Computed values

* Sc₂Sb₂Se₂STe₃, 2D sheet: r²SCAN (remark: doubtful: it includes the strain energy of another functional's geometry) alloy formation energy referenced to the corresponding Sc₂Sb₂Se₃Te₃ and Sc₂Sb₂S₃Te₃ sheets -4.404 meV atom⁻¹